Calculated properties

alpha-GaN, Ca–Mn defect pair (Ca_Ga–Mn_Ga), charge -1, spin 2, about Cs symmetry, nucleus: Ga with 4 N at 1.92 to 1.96 Å, 3.21 Å from the atom with the most spin, mean of 2 alike; HSE; ⁶⁹Ga quadrupole coupling constant -4.91 MHz; quadrupole asymmetry parameter 0.35; local spin population from Voronoi analysis 0.012 electrons; Ns↑ − Ns↓ in the atom's PAW sphere 0.003 electrons; atomic p spin population ρp (PAW sphere) 0.005 electrons; d contribution to the site's PAW-sphere spin magnetisation 0.003 electrons